Simulation summary

- lanthanum vanadate (LaVO4) (I4_1/a), (001)-oriented surface, 5.9 Å film: HISS+SOC electron affinity χ 2.77 eV
- Ca2Pd3Sb2 (C2/m), neutral Sb vacancy, 28-atom cell, from the pure elements: SevenNet-l3i5 (machine-learned potential) formation energy 1.97 eV
- Li2Ba2SbBi (P-6m2): DFT (LDA) average volume per atom 30.5 Å³ per atom
- NbPtS4 (P-3m1): OFR2 electronic density of states near the Fermi level (within about 0.4 eV) 0.315 states/eV per atom
- ZnAl (P4/nmm), V_Al[0] center, 32-atom cell, Zn-rich: DFT (LDA) (remark: doubtful: it includes the strain energy of another functional's geometry) formation energy 0.66 eV
- In2MnTeO8 (Cmmm): BEEF-vdW largest atomic spin magnetic moment 2.804 μ_B
- defect chalcopyrite manganese gallium selenide, Ag_Mn center, 1 in 5: DFT-r2SCAN total spin moment ms of the cell 19 μ_B, largest atomic spin magnetic moment 4.407 μ_B
- Mg3Pd, (11-20) film, about 12 Å thick, with Au for the outermost Mg: DFT-r2SCAN work function 4.55 eV
- Sb4SiSe8 (F-43m): MS2 average volume per atom 29.0 Å³ per atom
- MgNi4Ga3 (R-3m), Al_Ga center (8-fold site), 1 in 12: DFT-r2SCAN electronic density of states near the Fermi level (within about 0.4 eV) 0.470 states/eV per atom
- Y4CS3 (I4/mmm): DFT-r2SCAN average volume per atom 20.2 Å³ per atom
- Au7Cu2 (P-62m), (10-10)-oriented surface, 20.0 Å film: DFT-r2SCAN work function 5.09 eV
- AgSnInSe3 (Cmcm), (110) surface, 11.3 Å film: DFT (LDA) electron affinity χ 5.14 eV
- Ba2LaTi2O7 (I4/mmm), V_O[0] center (site 2 of 3), 24-atom cell, from the pure elements: MACE-MPA-0 (machine-learned potential) formation energy 6.41 eV
- Co4NiCu (P-6), Co_Ni[0] center, 36-atom cell: DFT-r2SCAN electronic density of states near the Fermi level (within about 0.4 eV) 0.770 states/eV per atom, spin polarization near EF -64.02 %, total spin moment ms of the cell 50.07 μ_B, largest atomic spin magnetic moment 1.974 μ_B
- Al6P2As3Sb (Pmm2): LAK (remark: doubtful: it includes the strain energy of another functional's geometry) enthalpy of formation -0.55 eV/atom